Computed values

[r²SCAN] cubic boron arsenide, H interstitial defect neighboring C replacing As (H_i–C_As), charge 0, C3v symmetry, local vibrational mode: the 8th highest of 9, 2-fold degenerate, in a phonon gap (remark: its lab check passed, but had no case like this): harmonic wavenumber = 425 cm-1, harmonic wavenumber (D in place of the defect's H) = 413 cm-1, harmonic wavenumber (¹³C in place of ¹²C at the defect's C) = 419 cm-1